## Zn3Ir2Ca3 (No. 63), (001)-oriented surface, thickness t = 22.2 Å
MACE-MPA-0 (machine-learned potential) results
surface energy γ: 0.73 J/m^2

## TaIr (I41/amd), (100) surface, 9.7 Å film
PET-OMat-S (machine-learned potential) results
surface energy γ: 2.75 J/m^2

## ScSmSi (No. 139), (100)-oriented surface, thickness t = 8.5 Å
PET-OMat-S (machine-learned potential) results
surface energy γ: 1.03 J/m^2

## RuWV4 (No. 65), (100)-oriented surface, thickness t = 8.4 Å
r2SCAN+SOC results
surface energy γ: 3.08 J/m^2

## Au (No. 225), (10-10)-oriented surface, thickness t = 11.1 Å
EAM (force field) results
surface energy γ: 0.92 J/m^2
measured: Au (Fm-3m): mean surface energy = 1.4 J/m² (solid-vapor)

## PtMo4Ta5 (No. 123), (110)-oriented surface, thickness t = 4.6 Å
EAM (force field) results
surface energy γ: 2.09 J/m^2

## CaBa2B2S6 (No. 12), (100)-oriented surface, thickness t = 14.9 Å
GGA-PBEsol results
surface energy γ: 0.51 J/m^2

## AgCs2Cl7 (No. 139), (010)-oriented surface, thickness t = 15.1 Å
HSE results
surface energy γ: 0.08 J/m^2

## PtMo (No. 123), (101)-oriented surface, thickness t = 4.5 Å
LDA results
remark: doubtful: it includes the strain energy of another functional's geometry
surface energy γ: 2.52 J/m^2

## MoTi4N4 (No. 87), (101)-oriented surface, thickness t = 10.7 Å
PET-OMat-S (machine-learned potential) results
surface energy γ: 2.05 J/m^2

## hexagonal CrSi2, (0001)-oriented surface, thickness t = 10.5 Å
SevenNet-l3i5 (machine-learned potential) results
surface energy γ: 1.40 J/m^2

## TiBi4 (C2/c), (001) surface, 6.8 Å film
r2SCAN+SOC results
remark: doubtful: it includes the strain energy of another functional's geometry
surface energy γ: 0.17 J/m^2

## Nb3W4 (R-3m), (0001) surface, 12.9 Å film
mBEEF results
remark: doubtful: it includes the strain energy of another functional's geometry
surface energy γ: 3.03 J/m^2

## PdLiRbF6 (No. 149), (11-20)-oriented surface, thickness t = 10.5 Å
GGA-PBEsol results
surface energy γ: 0.83 J/m^2

## Al4Pt2Mn (No. 166), (0001)-oriented surface, thickness t = 13.5 Å
LDA results
remark: doubtful: it includes the strain energy of another functional's geometry
surface energy γ: 1.66 J/m^2

## HfMn6Sn6 (P6/mmm), (10-11) surface, 4.1 Å film
GGA-PBEsol results
surface energy γ: 1.43 J/m^2